| compound | space group | theory | result |
|---|---|---|---|
| LiMnF<sub>3</sub> | R3m | r2SCAN+U | μ₀M (noncollinearity allowed) 0.00 T; net magnetic moment per magnetic atom with unconstrained spin directions 0.00 μB |
| D019 Mn<sub>3</sub>Ga | - | LDA | μ₀M (noncollinearity allowed) 0.00 T; ΔE = E(FM) − E(lowest order, noncollinear included) 161 meV per magnetic atom |
| Zn<sub>3</sub>FeInO<sub>6</sub> | R3m | r2SCAN+U | μ₀M (noncollinearity allowed) 0.00 T; net magnetic moment per magnetic atom with unconstrained spin directions 0.00 μB |
| TlMnScSe<sub>3</sub> | R3m | r2SCAN | μ₀M (noncollinearity allowed) 0.00 T; net magnetic moment per magnetic atom with unconstrained spin directions 0.00 μB |
| franklinite (ZnFe<sub>2</sub>O<sub>4</sub>) | - | r2SCAN+U | μ₀M (noncollinearity allowed) 0.00 T; net magnetic moment per magnetic atom with unconstrained spin directions 0.00 μB |